Computed values

[PBE+D3] rutile stannic oxide, (001) facet, 6.4 Å film: ionization energy = 6.95 eV [experiment: SnO2 (P42/mnm): ionisation energy = 7.9 eV (valence band maximum relative to vacuum)]